{"compound": "Mg2OS", "space_group": "I-42d", "method": "hybrid DFT (HSE06)", "calculated electronic band gap [eV]": 3.70}